Simulation summary

MgO (space group Fm-3m), C on O's site, net spin 2 μB at charge 0 and 1 μB at charge -1 / hybrid DFT (HSE06) (remark: such values missed their lab check) / E(q = 0, Req of q = -1) − E(q = 0, Req of q = 0) 1.19 eV / Huang–Rhys factor in charge state 0, starting from the geometry of charge state -1 18 / 1D effective phonon energy ħΩ, charge 0, 0/-1 CCD 58 meV / E(q = -1, Req of q = 0) − E(q = -1, Req of q = -1) 1.21 eV / Huang–Rhys factor in charge state -1, starting from the geometry of charge state 0 18 / 1D effective phonon energy ħΩ, charge -1, 0/-1 CCD 59 meV
pre-reaction complex of the gas-phase protolysis Al(C2H5)3 + PH3 → Al(C2H5)2(PH2) + C2H6, singlet / ωB97X-D3(BJ) / aluminum–carbon distance for the bond that the reaction cleaves 1.98 Å / Mayer bond order of the Al–C bond broken in the reaction 1.00 / hydrogen–phosphorus distance for the bond that the reaction cleaves 1.41 Å / Mayer bond order of the H–P bond broken in the reaction 0.96 / separation of the aluminum and phosphorus atoms between which the reaction forms a bond 2.56 Å / MBO of the Al–P bond that forms in the reaction 0.42
beta-Ga2O3 (space group C2/m), Na on Ga's site, octahedral Ga site, neutral / DFT (r2SCAN) / d(Na–O) to the closest O atom 2.06 Å / distance from Na to each of its 2nd to 3rd closest O neighbors 2.15 Å / distance between Na and its 4th closest O neighbour 2.23 Å / distance between Na and its 5th closest O neighbour 2.24 Å / distance between Na and its 6th closest O neighbour 2.29 Å
hydroxylated α-Al2O3(0001), with 15.3 bridging OH per nm², band of the O-H stretch of hydrogen-bonded OH bonded to two Al and Hf (the higher in wavenumber of 2 such; one mode per cell) at the reacting site after the step O-H* + Hf(OMe)4 → O-Hf(OMe)3* + MeOH, 1.4 nm² cell / rev-vdW-DF2 (remark: the product may have lower forms) / average length of the bonds undergoing the stretching vibration 0.978 Å
SiH2CH3 on CO-covered, Si-terminated CoSi2(111) (CO coverage 3.6 nm⁻²), 1.12 nm² cell / RPBE//rev-vdW-DF2 (remark: the same calculation in rev-vdW-DF2 missed its lab check on clean surfaces) / formation energy referenced to gas-phase CH4, SiH4 and H2 0.36 eV / adsorption energy difference from the bare surface (positive if weaker) 0.34 eV
reaction Pt(MeCp)(CH3)3(g) + 10 H2(g) → Pt(s) + 9 CH4(g) / CCSD(T) with measured sublimation enthalpies / heat of reaction at 298 K (ΔH) -9.02 eV
cubic aluminum phosphide, Pd(Al) defect / r2SCAN with HSE06 band edges (remark: a charge may not be stable) / lower end of the stable charge-state range -2 e
diamond cubic silicon, Sn(Si)–Pt(Si) center, charge -1, spin 1/2, about C1 symmetry, nucleus: Si with 4 Si at 2.35 to 2.37 Å, 3.86 Å from the atom with the most spin / DD-PBE0 on HSE06 geometries (remark: sensitive to the k-mesh) / Voronoi spin population of the atom 0.037 electrons
amorphous Ga-Zn oxide (Ga:Zn = 1:1), O atom (neighbours Ga at 1.85 Å (which has 4 O), Ga at 1.88 Å (4 O), Ga at 1.91 Å (4 O)), defect-free, quenched sample 7, 1 eV broadening, energy scale calibrated to ZnO's measured peak / r2SCAN with half a core hole (remark: not checked against measurements; a learned potential made the glass) / σ_peak of the O K-edge absorption (single peak) 1.70 Mb
AlH(CH3)2Cl(ads) → Al(CH3)2Cl(ads) + H(ads) on Al-terminated Al3Ta(110) / r2SCAN+rVV10//rev-vdW-DF2 (remark: the same calculation in rev-vdW-DF2 missed its lab check) / Ea from the adsorbed reactant 0.25 eV
4H-SiC (space group P63mc), Al on Si's site next to Cl on C's site, 4H polytype, charge -1, spin 1/2, on the hexagonal site of C and the quasi-cubic site of Si, about C1 symmetry, nucleus: Si with 4 C at 1.88 to 1.90 Å, 2.65 Å from the atom with the most spin / PBEsol on HSE06 geometries (remark: rough, as it's sensitive to the k-mesh; the isotropic part lacks core polarization) / ²⁹Si a_iso -32.7 MHz / anisotropic part b of the silicon-29 hyperfine interaction (where A∥ = a + 2b) -1.48 MHz
MoC (space group P-6m2), Mg migration by the vacancy mechanism, on Mo's site, paired with a vacancy of Mo / RPBE on r2SCAN geometries (remark: the same calculation in r2SCAN missed its lab check) / activation energy of diffusion at a fixed vacancy concentration 2.35 eV
SH/H-terminated Ge(100)-(2×1) (one of each per dimer, all SH on the same side of the dimer row), band of the Ge-H stretch of GeH bonded to three Ge (one mode per cell) at the reacting site before the step S-H* + MoO2Cl2 → S-MoO2Cl* + HCl, 1.3 nm² cell / DFT (PBEsol) (remark: not checked against measurements) / IR band intensity per simulation cell (electric field along the surface normal) 10 km/mol
amorphous HfO2 with a surface OH density of 6.7 nm⁻², C atom (in C8H24N4Ta; bonded to 3 H and N; one of 8 alike) of the adsorbed product of the step O-H* + Ta(NMe2)5 → O-Ta(NMe2)4* + HNMe2, coverage 0.84 per nm² / PBEsol ΔSCF on r2SCAN+rVV10 geometries (remark: its lab check passed, but had no case like this; one small patch, and a learned potential made the glass; the product may have lower forms) / C 1s core ionization energy (relative to the vacuum level of the surface with no adsorbate, calibrated using one experimental peak) 290.35 eV
Si dangling bond back-bonded to three O atoms near the interface of SiO2 on Si0.75Ge0.25(110) strained to Si, 4.3 Å into the amorphous SiO2 from interface 2, total charge 0, reaction: Si-Cl + H2O → Si-OH + HCl / r2SCAN+rVV10 (remark: one path at one site in one model; an end point may not be fully relaxed; not checked against measurements) / ΔEIS relative to a lone neutral passivated DB and H2O gas -0.36 eV / energy of the transition state with respect to a lone neutral passivated site and a free H2O molecule 0.62 eV / final-state energy minus the summed energies of the separate neutral passivated site and gas-phase H2O molecule 0.11 eV
H_i defect in amorphous Sn-Zn oxide, cation ratio Sn:Zn = 1:2, charge +1, as a hydroxyl whose O is bonded to Sn at 2.07 Å, Sn at 2.14 Å, Zn at 2.40 Å, with the next O 1.93 Å from H / DFT (r2SCAN) (remark: a learned potential made the glass; this method's wavenumbers just missed their lab check) / O-H stretching vibration wavenumber without anharmonic correction 3421 1/cm / R_O-H 0.982 Å / Bader charge of the hydrogen atom 0.63 e
non-crystalline In–Ga–Zn oxide with [In]:[Ga]:[Zn] = 2:1:3, O atom (bonded to 2 In and 2 Zn; 3.60 Å from the defect) at interstitial H (charge +1; as a hydroxyl; nearest metals Zn at 2.4 Å, Ga at 2.4 Å, In at 2.4 Å, Zn at 2.6 Å and In at 2.7 Å) / DFT (r2SCAN) (remark: such values missed their lab check; a learned potential made the glass; includes a lasting rearrangement of the glass; the sign means little, as η is near 1) / ¹⁷O quadrupole coupling constant (C_Q) -1.70 MHz / asymmetry parameter η of the electric field gradient tensor 0.99
gas-phase ligand-exchange reaction Al(C2H5)2(CH3) + Zn(C2H5)2 → Al(C2H5)3 + Zn(C2H5)(CH3) / PW6B95-D3(BJ) on a saddle from the learned potential OrbMol-v2 (remark: not checked against measurements; DFT didn't confirm this saddle) / electronic energy of the singlet transition state relative to the separated reactants -67.2 kJ mol⁻¹
Sn(OH)F2-OSn(OH)3 cluster model of SnO2 at the second transition state of Sn–O cleavage by F⁻(aq), 3 further explicit waters, etchant at 1 mol/L, a path on which the metal first binds the new group; at this point: Sn-O breaks / B3LYP-D4/C-PCM / internuclear distance of the scissile Sn–O bond to the leaving group 3.300 Å / imaginary-mode frequency νi (magnitude) 43 1/cm
adsorbate-free Ir(111), surface Ir atom (bonded to 9 Ir, and to Zr of the adsorbate; level with the adsorbate-free surface's top heavy atom; one of 2 alike) beside intact adsorbed Zr(NEtMe)4, coverage 0.63 per nm² / r2SCAN on r2SCAN+rVV10 geometries / ground-state Bader charge of Ir -0.33 e / Bader charge on core-ionised Ir, counting the hole's positive charge -0.45 e
one Nb atom on free-standing monolayer 1H-MoS2 with O in place of both S atoms of one column / RPBE on r2SCAN+rVV10 geometries (remark: not checked against measurements; a trap on the path costs more to leave) / through-sheet diffusion barrier from where the atom lands 2.22 eV
Pd_i in amorphous InGaZnO4, charge +2, Fermi level at mid-gap, mean over cells' lowest sites / DFT (r2SCAN) (remark: not checked against measurements; a learned potential made the glass) / solution energy referenced to bulk Pd -0.03 eV / solution energy referenced to the isolated Pd atom -4.13 eV
HZO (HfZrO4) (space group Pc, No. 7), Sr(Hf)–C(O) center, polar orthorhombic phase, Hf and Zr in alternate (001) planes, charge 0, at a 3-fold site of O, C1 symmetry, local vibrational mode: the only one / DFT (r2SCAN) (remark: the structure may be metastable in r2SCAN) / KE(defect C)/KE(mode) 0.80 / fraction of the mode's kinetic energy on an O atom 1.50 Å from the defect's C (larger fraction of 2 such atoms) 0.08 / fraction of the mode's kinetic energy on an O atom 1.50 Å from the defect's C (smaller fraction of 2 such atoms) 0.07
gas-phase dissociation InMe(OtBu) → In(OtBu) + CH3 / CCSD(T)//ωB97X-D3(BJ) (remark: not checked against measurements) / bond dissociation energy at 0 K 0.60 eV